Calculations on Hf$_6$N$_{10}$ScTi in Cm, no. 8 (anion: N) with r²SCAN yield a ΔE$_{rxn}$ for hydrolytic decomposition yielding NH$_3$ of -1.59 eV per H₂O.

Calculations on GaAl3N4 in Pmn21 (anion: N) with r²SCAN yield a ΔE$_{rxn}$ for hydrolytic decomposition yielding NH$_3$ of -1.33 eV per H₂O.

With r²SCAN, we obtain for Cr$_4$La$_{11}$N$_{20}$Th in P4, no. 75 (anion: N) a ΔE$_{rxn}$ for hydrolytic decomposition yielding NH$_3$ of -2.23 eV per H₂O.

With r²SCAN, we obtain for GeN$_8$Si$_5$ in Pm, no. 6 (anion: N) a ΔE$_{rxn}$ for hydrolytic decomposition yielding NH$_3$ of -1.23 eV per H₂O.

With r²SCAN, we obtain for Hf$_4$KN$_9$Nb$_2$ in C2, no. 5 (anion: N) a ΔE$_{rxn}$ for hydrolytic decomposition yielding NH$_3$ of -1.59 eV per H₂O.

With r²SCAN, we obtain for Hf$_3$Lu$_6$N$_{10}$ in C2/m, no. 12 (anion: N) a ΔE$_{rxn}$ for hydrolytic decomposition yielding NH$_3$ of -1.66 eV per H₂O.